Computed values

Rh2Ti (P63/mmc) / r2SCAN+rVV10 / DOS near E_F (about ±0.2 eV): 0.556 states/eV per atom
Ga2IrBa (R-3m) / rev-vdW-DF2 / DOS near E_F (about ±0.2 eV): 0.714 states/eV per atom / average Fermi velocity: 5.110 10⁵ m/s
VTaCSi (P-3m1) / HISS / DOS near E_F (about ±0.2 eV): 0.266 states/eV per atom
SnGa2Ni2 (P-3m1) / DFT (PBEsol) / DOS near E_F (about ±0.2 eV): 0.274 states/eV per atom / Voigt–Reuss–Hill shear modulus: 51.37 GPa / E_VRH: 134.9 GPa / C11: 177.6 GPa / C12: 92.58 GPa / C13: 72.31 GPa
Lu2WMo (P4mm) / r2SCAN+SOC / DOS near E_F (about ±0.2 eV): 0.769 states/eV per atom / average Fermi velocity: 3.647 10⁵ m/s
InPd7 (I4/mmm) / DFT (PBEsol) / DOS near E_F (about ±0.2 eV): 1.266 states/eV per atom / Voigt–Reuss–Hill shear modulus: 52.22 GPa / E_VRH: 143.4 GPa / C11: 223.3 GPa / C12: 176.3 GPa / C13: 168.2 GPa
YPd2Sn (Fm-3m) / DFT (PBEsol) / DOS near E_F (about ±0.2 eV): 0.505 states/eV per atom / average Fermi velocity: 5.123 10⁵ m/s
PtIrGeSi (Pmc21) / hybrid DFT (HSE06) / DOS near E_F (about ±0.2 eV): 0.105 states/eV per atom
Al3Cd2Sr (P6/mmm) / BEEF-vdW / DOS near E_F (about ±0.2 eV): 0.467 states/eV per atom
RuNb3CN2 (Immm) / optB86b-vdW / DOS near E_F (about ±0.2 eV): 0.602 states/eV per atom
PtRuMoW (Pmmm) / OFR2 / DOS near E_F (about ±0.2 eV): 0.566 states/eV per atom / average Fermi velocity: 5.812 10⁵ m/s
CuAu2Pt3 (P-3m1), uniaxial strain ∥ [1-100]: -0.5% / DFT (PBEsol) / DOS near E_F (about ±0.2 eV): 0.546 states/eV per atom / energy relative to the unstrained structure: 0.259 meV/atom / stress along the uniaxial loading direction (positive for tension): -1.203 GPa